According to ωB97M-V with measured sublimation enthalpies, the reaction Ru(tmm)(CO)3(g) + 11/2 O2(g) → Ru(s) + 7 CO2(g) + 3 H2(g) (tmm: trimethylenemethane) (remark: this method missed its lab check) has a reaction enthalpy at 298 K of -24.42 eV.
At the CCSD(T) with measured sublimation enthalpies level, the reaction Mo(N(CH3)2)4(g) + 3 Zn(C2H5)2(g) → Mo(s) + 3 Zn(g) + HN(CH3)2(g) + 15/2 C2H4(g) + 3 HCN(g) + 7 H2(g) shows a reaction enthalpy at 298 K of 9.81 eV.